DFT results

- scandium monogermanide (space group Cmcm, orthorhombic): r²SCAN ρ_calc 5.12 g/cm3, energy above the lowest-energy combination of other phases -41 meV per atom, cohesive energy of the solid 4.85 eV/atom, density of states at the Fermi level 0.47 per eV per atom
- NaK3Se2 (space group Ibam, orthorhombic): r²SCAN+rVV10 ΔE_f -1.3 eV/atom
- Zn5Pd5La2 (space group Pmmm, orthorhombic): r²SCAN ρ_calc 8.70 g/cm3, energy above the lowest-energy combination of other phases 13 meV per atom, cohesive energy of the solid 3.65 eV/atom, density of states at the Fermi level 0.55 per eV per atom
- TiW3B4 (space group Pmm2): r²SCAN total magnetic moment per atom 0.0 μB per atom
- Ir2LaGe2(100) surface (space group P4/nmm, tetragonal): r²SCAN+rVV10 workfunction 4.1 eV
- L21 InPd2Y: r²SCAN bulk modulus K 114 GPa
- TiAg2Cs2Te4 (space group C222, orthorhombic): r²SCAN+rVV10 total magnetic moment per atom 0.0 μB per atom
- Cu2Hf(10-11) surface (space group P6/mmm, hexagonal): r²SCAN surface energy per unit area 1.8 J/m²
- Pd4LaSi2 (space group P4_2/mnm, tetragonal): r²SCAN mean atomic volume 17 Å3/atom
- In2Ni2La (space group C2/m, monoclinic): r²SCAN ρ_calc 7.85 g/cm3, energy above the lowest-energy combination of other phases -8 meV per atom, cohesive energy of the solid 4.05 eV/atom, density of states at the Fermi level 0.56 per eV per atom
- AlInLi2Te4 (space group I-4, tetragonal): the study of doping limits (r²SCAN, against HSE06's band edges) n-type doping limit below the conduction band minimum 0.54 eV, E_F − E_V at the p-type doping limit 0.42 eV
- CrVSi4 (space group P2, monoclinic): r²SCAN highest magnetic moment on any atom 0.92 μB, μ_0M_s 0.15 T, Fermi-level spin polarization magnitude 71 %, ferromagnetic stabilization energy relative to the lowest competing magnetic order 9 meV per magnetic atom